First-principles data

[r²SCAN] BaAg2Al3 (P6/mmm): E_f = -0.26 eV/atom
[LDA] CsCl3 (R-3m, no. 166): E_f = -1.22 eV/atom
[r²SCAN] BeCd2ZnS4 (R3m, no. 160), uniaxial [11-20] strain of +2.4%: V/N = 21.2 Å³/atom
[HSE06+D3] Sc2CF2 (R-3m, no. 166), (0001) plane strained biaxially by +2.25%: calculated smallest direct gap = 2.554 eV, strain energy E_s = 12.35 meV/atom, average in-plane stress (tensile positive) = 6.667 GPa